Pca2_1 Hf0.5Zr0.5O2(001) ferroelectric capacitor with RuAl(110) top and bottom electrodes in short circuit, thickness 8 cation planes, ordered alloy, CsCl-structured RuAl at the film's in-plane lattice, abrupt single-domain model, polarization from the cubic fluorite reference, 1/2 F per outermost cation added at the top interface, P pointing up, toward the top interface | RPBE on r²SCAN+rVV10 geometries (remark: the same calculation in HSE06 missed its lab check) | EC − EF at the interface that the polarisation points away from 1.49 eV | electron Schottky barrier height with polarization pointing toward the interface 1.96 eV | Φp (P pointing away from the interface) 2.66 eV | hole barrier height for polarization directed toward the interface 2.19 eV
β-ZrF4(100) plus one ZrF4 formula unit, reaction Zr* + 4 F* + 4 NH3(g) → Zr(NH2)4(g) + 4 HF(g) at the added Zr atom (originally bonded to 6 F), lateral cell area of 1.54 nm² | RPBE//r²SCAN+rVV10 (remark: r2SCAN+rVV10 missed its lab check on which materials etch) | net reaction energy per atom removed 5.08 eV
amorphous 2:1:2 indium-gallium-zinc oxide, O atom (bonded to 2 In, 1 Ga and 1 Zn; 3.39 Å from the defect) at an O vacancy holding one H (charge -1; as H on metal; the missing O was bonded to 3 In and 1 Ga; nearest metals Ga at 1.8 Å, In at 2.2 Å, In at 2.4 Å, In at 2.5 Å and Ga at 3.4 Å) | LAK on r²SCAN geometries (remark: such values missed their lab check; a learned potential made the glass; it may ionize in a larger cell; metals trap two of the electrons, and in HSE06 such forms are almost never as stable as charge +1; the sign means little, as η is near 1) | ¹⁷O NMR quadrupolar coupling parameter C_Q 1.32 MHz
α-cristobalite SiO2(101) with 4.9 single silanols per nm², band of the Si-O stretch of OH bonded to Si (the lower in wavenumber of 2 such; 2 modes per cell) at the reacting site after the step O-SiMe3* + Sn(NMe2)4 → O-Sn(NMe2)3* + SiMe3(NMe2) (earlier: SiMe3(NMe2) binds at O-H and loses NMe2 as HNMe2), 1.6 nm² cell | DFT (PBEsol) (remark: not checked against measurements; the product may have lower forms) | per-cell infrared absorption intensity for light polarized normal to the surface 45 km/mol
gaseous MgF, name: magnesium monofluoride | G0W0@ωB97X-D3(BJ)//ωB97X-D3(BJ) (remark: not checked against measurements) | binding energy of occupied level 1, counted from the highest, with levels of like energy grouped 8.0 eV | binding energy of occupied level 2, counted from the highest, with levels of like energy grouped 12.9 eV | binding energy of occupied level 3, counted from the highest, with levels of like energy grouped 13.7 eV | binding energy of occupied level 4, counted from the highest, with levels of like energy grouped 33.7 eV
a-Ga-Zn-O (cation ratio Ga:Zn = 1:1), O atom (neighbours Zn at 1.84 Å (which has 4 O), Zn at 1.85 Å (4 O), Zn at 1.94 Å (4 O)), quenched structure 1, no defects, broadening of 1 eV, energy axis shifted so the ZnO peak matches experiment | r²SCAN with half a core hole (remark: not checked against measurements; a learned potential made the glass) | O K-edge XAS peak cross-section (1st of 4 peaks) 1.06 Mb | σ_peak (O K-edge, 2nd of 4 peaks) 1.01 Mb | O K-edge XAS peak height (absolute cross section, 3rd of 4 peaks) 0.54 Mb | σ_peak (O K-edge, peak 4 of 4) 0.46 Mb
gas-phase ligand exchange Mo((CH3)3CN)2(N(CH3)2)2 + SiH2Cl2 → MoH((CH3)3CN)2(N(CH3)2) + SiHCl2N(CH3)2 | PW6B95-D3(BJ)//ωB97X-D3(BJ) (remark: not checked against measurements) | heat of reaction ΔH at 298 K -19.8 kJ mol⁻¹
reaction MoHCp(CO)3* → MoCp(CO)3* + H* on Mo(110) precovered with 9.1 NH per nm², simulation cell of 1.75 nm² in the surface plane | harmonic transition-state theory on r²SCAN+rVV10//rev-vdW-DF2 (remark: the same calculation in rev-vdW-DF2 missed its lab check on clean surfaces' barriers; an adsorbed state may be short-lived; it may split as it lands; the layer has a lower arrangement that the search missed; no saddle was found on the path; may be too fast, as any rise to the separated fragments isn't counted) | log10 of the rate constant of the forward reaction in s⁻¹ at 200 °C 11.2 | log10 of the rate constant of the forward reaction in s⁻¹ at 300 °C 11.6 | log10 of the rate constant of the forward reaction in s⁻¹ at 400 °C 12.0